Hf$_4$TiN$_5$ (space group #166), carbon-for-nitrogen substitution (site 3 of 3), x_C = 20%
functional: rSCAN
average DOS within approximately ±0.4 eV of the Fermi level: 0.292 states/eV per atom

C15 TaV2 (space group Fd-3m), Sn substituting for Ta, 1 in 8
functional: r2SCAN+SOC
average DOS within approximately ±0.4 eV of the Fermi level: 1.091 states/eV per atom

Cu$_{12}$AlZnBi$_2$ (space group #187)
functional: vdW-DF-cx
average DOS within approximately ±0.4 eV of the Fermi level: 0.306 states/eV per atom

CuCr$_2$S$_4$ (copper thiochromite) (space group #141), neutral missing copper atom, supercell of 28 atoms
functional: vdW-DF-C09
average DOS within approximately ±0.4 eV of the Fermi level: 0.414 states/eV per atom
DOS spin polarization near E$_F$: 76.43 %
net magnetic moment of the simulation cell (spin only): 19.12 μ_B
maximum local spin moment: 2.511 μ_B